low-density a-InGaZnO₄ model with ρ = 5.53 g·cm⁻³, Zn atom (bonded to 4 O; 3.03 Å from the defect) at interstitial H (charge -1; as a hydroxyl; nearest metals Zn at 2.3 Å, Zn at 2.4 Å, Ga at 3.0 Å, In at 3.0 Å and Zn at 3.0 Å) / r²SCAN (remark: not checked against measurements; a learned potential made the glass; metals trap two of the electrons, and in HSE06 such forms are almost never as stable as charge +1; includes a lasting rearrangement of the glass; without the cell's charged background, about 0.2 eV higher per unit of positive charge; with the core hole its sign may differ) / initial-state Zn 1s binding energy relative to the average for zinc in the defect-free film: 0.04 eV / initial-state ΔBE(Zn 1s) vs. the same atom without the defect: -0.40 eV
non-crystalline In–Ga–Zn oxide with [In]:[Ga]:[Zn] = 5:1:3, In atom (bonded to 6 O; 3.79 Å from the defect) at an O vacancy (charge +2; the missing O was bonded to 3 In and 1 Zn; nearest metals In at 2.3 Å, In at 2.7 Å, Zn at 2.7 Å, In at 2.8 Å and In at 3.4 Å) / r²SCAN (remark: such values missed their lab check, which had only other elements; a learned potential made the glass; includes a lasting rearrangement of the glass; the sign means little, as η is near 1) / C_Q(¹¹⁵In): 76 MHz / asymmetry parameter η of the electric field gradient tensor: 0.93
Ga_W defect in a free-standing 2H-WS₂ monolayer / r²SCAN+rVV10 (remark: such values missed their lab check) / (+1/0) donor level above the valence band: -0.03 eV / (+1/0) donor level below the conduction band: 2.01 eV / vacuum-aligned ε(+1/0): -5.98 eV / (0/-1) acceptor level above the valence band: 1.16 eV / (0/-1) acceptor level below the conduction band: 0.81 eV / vacuum-aligned ε(0/-1): -4.79 eV
gaseous [Cu(NH2)]2 / ωB97M-V//PBE0-D3(BJ) / spin multiplicity of the ground state: 1
clean Ru(0001), reaction Ru(cymene)(chd) → C16H21Ru* + H* (by C-H scission; Ru(cymene)(chd) = (1,3-cyclohexadiene)(p-cymene)ruthenium) at a full inhibitor layer of (dimethylamino)trimethylsilane (bound by SiMe3(NMe2) → SiC5H14N* + ½ H2; 1.9 per nm²), 1.57 nm² cell, gas at 10 Pa / transition-state theory on optB88-vdW//r²SCAN+rVV10 (remark: not checked against measurements; assumes that the H is carried off; the inhibitors move aside, over an unknown barrier; with estimated vibrations) / log10 of the net rate per site in s⁻¹ at 150 °C, for this reaction in the absence of competing ones: -12.9 / log10 of the net rate per site in s⁻¹ at 250 °C, for this reaction in the absence of competing ones: -11.0 / log10 of the net rate per site in s⁻¹ at 350 °C, for this reaction in the absence of competing ones: -9.6
gas-phase dissociative electron attachment e⁻ + AlMe2(SiH3) → AlMe2⁻ + SiH3 / PBE0-D3(BJ)//ωB97X-D3(BJ) (remark: not checked against measurements) / 0 K thermochemical limit for the reaction: 2.14 eV
the aqueous equilibrium [VO2Cl(H2O)3] + Cl⁻ + H⁺ ⇌ [VOCl2(OH)(H2O)2] + H2O / DLPNO-CCSD(T)/CBS//B3LYP-D4 plus ωB97M-V/SMD solvation with no outer waters and a literature proton hydration energy (remark: not checked against measurements, and ωB97M-V/SMD's mean absolute error on binding constants is 8.1 log units) / common logarithm of the reaction equilibrium constant at 25 °C: 1.4
ZnO:Y (P63mc, [Y] = 1.2×10²¹ cm⁻³, 2.78% of Zn sites), periodic array of neutral dopants, at the undoped r2SCAN lattice, site symmetry 3m / r²SCAN (remark: not checked against measurements) / interatomic distance from Y averaged over its first nearest neighbors (1NN): 2.129 Å / length of the shortest bond to yttrium: 2.121 Å / longest bond distance from Y to its first coordination shell: 2.153 Å / Y offset from the regular lattice position: 0.08 Å / avg. NN bond length of the replaced host atom (undoped): 1.973 Å
freestanding (001)-oriented Hf₀.₅Zr₀.₅O₂ thin film 2 cation layers thick, cut from the ferroelectric orthorhombic Pca2_1 phase, polar axis c, Hf and Zr in alternate planes, bare, faces named by its polarization as cut / r²SCAN+rVV10 (remark: not checked against measurements; the film left that phase as it relaxed, and what it became depends on the search) / effective co-ordination number of cation layer 1, counting inwards from the face with positive bound polarisation charge: 4.7 / effective co-ordination number of cation layer 2, counting inwards from the face with positive bound polarisation charge: 4.7
baddeleyite-type hafnium oxide, point defect Er_{Hf} / DD-RSH-CAM (remark: this method missed its lab check; 4f levels left out) / (+1/-1) transition level above the valence band: 1.52 eV / (+1/-1) transition level below the conduction band: 5.26 eV
non-crystalline In–Ga–Zn oxide with [In]:[Ga]:[Zn] = 3:1:1, Zn atom (bonded to 5 O; 2.87 Å from the defect) at interstitial H (charge +1; as a hydroxyl; nearest metals Zn at 2.4 Å, Zn at 2.4 Å, In at 2.6 Å, Zn at 2.8 Å and Zn at 2.9 Å) / r²SCAN (remark: such values missed their lab check; a learned potential made the glass; the sign means little, as η is near 1) / ⁶⁷Zn quadrupole coupling C_Q (eQV_zz/h): -25.6 MHz / asymmetry parameter η of the electric field gradient tensor: 0.99
clean Mo(110), Si atom (in SiH2; bonded to 2 H, and to 4 Mo of the surface) of the adsorbed product of the step SiH3* → SiH2* + H* (earlier: SiH4 dissociates at its bond to H), coverage 0.89 per nm² / PBEsol ΔSCF on r²SCAN+rVV10 geometries (remark: its lab check passed, but had no case like this; the product may have lower forms) / binding energy of the Si 2p3/2 photoemission line (zero at the Fermi level, calibrated using one measured line): 99.29 eV